First-principles data

cubic Y₆Al₂C (space group Fm3̄m) by HSE06 => electronic DOS in a window of about ±0.2 eV centered on the Fermi energy 0.610 states/eV per atom
Pd5Hg (space group Cmmm), on the lattice of Pd5Zn by LDA => electronic DOS in a window of about ±0.2 eV centered on the Fermi energy 1.157 states/eV per atom
tetragonal LaPtNAs (space group P4/nmm) by PBEsol => electronic DOS in a window of about ±0.2 eV centered on the Fermi energy 0.478 states/eV per atom
tetragonal ZrAgAl₂ (space group P4/mmm), on the lattice of ZrCuAl2 by HISS => electronic DOS in a window of about ±0.2 eV centered on the Fermi energy 0.278 states/eV per atom, average Fermi velocity 7.769 10⁵ m/s
YMoGe (space group P4/nmm), on the lattice of YTaGe by PBEsol => electronic DOS in a window of about ±0.2 eV centered on the Fermi energy 0.967 states/eV per atom, electron spin polarization in an energy window around E_F -12.07 %, maximum site-projected spin moment 0.058 μB
tetragonal NiAuSn (space group I4/mmm), -0.75% uniaxial strain along [100] by HSE06 => electronic DOS in a window of about ±0.2 eV centered on the Fermi energy 0.444 states/eV per atom, strain energy 0.246 meV per atom, uniaxial normal stress (compression negative) -0.593 GPa
2H-VS2 (space group P63/mmc) by r2SCAN-L => electronic DOS in a window of about ±0.2 eV centered on the Fermi energy 0.261 states/eV per atom, electron spin polarization in an energy window around E_F -58.66 %, maximum site-projected spin moment 0.915 μB
tetragonal Hf₃VCN₂ (space group I4mm) by optB88-vdW => electronic DOS in a window of about ±0.2 eV centered on the Fermi energy 0.496 states/eV per atom
NiSi2 (space group Fm-3m), +2.25% biaxial strain in the (110) plane, other dimensions held by TPSS => electronic DOS in a window of about ±0.2 eV centered on the Fermi energy 0.316 states/eV per atom, average Fermi velocity 6.635 10⁵ m/s, strain energy 13.14 meV per atom, mean in-plane normal stress in the tension-positive convention 6.945 GPa
trigonal Ti₂N (space group P3̄m1) by HSEsol => electronic DOS in a window of about ±0.2 eV centered on the Fermi energy 0.726 states/eV per atom, average Fermi velocity 2.980 10⁵ m/s
HfTaSnSe6 (space group P3m1) by HSE03 => electronic DOS in a window of about ±0.2 eV centered on the Fermi energy 0.250 states/eV per atom
cubic MgHfIr₂ (space group Fm3̄m) by LDA => electronic DOS in a window of about ±0.2 eV centered on the Fermi energy 0.096 states/eV per atom
Ca3Al4Zn2 (space group P-62m), on the lattice of Ca3Al4Sn2 by SCAN+rVV10 (remark: doubtful) => electronic DOS in a window of about ±0.2 eV centered on the Fermi energy 0.470 states/eV per atom
orthorhombic ScGe (space group Cmcm), -0.8% biaxial strain in the (001) plane by LDA => electronic DOS in a window of about ±0.2 eV centered on the Fermi energy 0.503 states/eV per atom, average Fermi velocity 4.462 10⁵ m/s, strain energy 1.775 meV per atom, mean in-plane normal stress in the tension-positive convention -1.835 GPa
tetragonal Sr₂Cu (space group I4/mcm) by PBEsol => electronic DOS in a window of about ±0.2 eV centered on the Fermi energy 0.845 states/eV per atom, VRH shear modulus G 11.25 GPa, modulus of elasticity (Hill average) 28.97 GPa, C11 44.10 GPa, C12 12.55 GPa, C13 13.25 GPa
Ta2WCu (space group Fm-3m) by vdW-DF-cx => electronic DOS in a window of about ±0.2 eV centered on the Fermi energy 0.844 states/eV per atom, average Fermi velocity 3.480 10⁵ m/s